crystal; method; oxygen coverage [ML]
surface oxygen on a monolayer Rh film on Pt(111) after 30 × 10⁻⁶ Torr·s of O2 at 400 K; kinetic Monte Carlo on PET-MAD (a learned potential); 0.76
surface oxygen on a monolayer Pt film on Ru(0001) after 30 × 10⁻⁶ Torr·s of O2 at 200 K; kinetic Monte Carlo on r2SCAN (VASP); 0.00
chemisorbed oxygen on Mo(110) dosed at 250 K with 1000 L of O2; kinetic Monte Carlo on BEEF-vdW (VASP); 1
oxygen on a monolayer of Rh on Ir(111), after 30 L of O2 at 200 K; kinetic Monte Carlo on BEEF-vdW (VASP); 0.49